DFT results

formula, symmetry, functional, result
Ba2NbO(PO4)2F, "P21, monoclinic", DFT (r2SCAN), elastic constant (C11) 99.7 GPa; elastic constant (C12) 23.3 GPa; elastic constant (C13) 31.2 GPa; elastic constant (C22) 71.3 GPa; elastic constant (C23) 26.5 GPa; elastic constant (C33) 100 GPa
SiO2, "I4/mmm, tetragonal", r2SCAN shifted to the HSE06 gap, onset of direct absorption at 1 per μm 9.16 eV; calculated onset above band gap 1.91 eV; onset of direct absorption at 10 per μm 9.51 eV; direct absorption at 589 nm 0.00 per μm; efficiency of an ideal solar cell 0.5 μm thick by direct absorption 0.0 %
Mg4RuPtSi2, "P-6m2, hexagonal", DFT (r2SCAN), colour CIELAB (L*) 75; colour CIELAB (a*) -1; colour CIELAB (b*) 2; colour CIELAB (C*) 2
Rb2PaCl6, "P-3m1, trigonal", r2SCAN+rVV10, nearest neighbours (Pa–Cl) 2.64 Å; nearest neighbours (Rb–Cl) 3.50 Å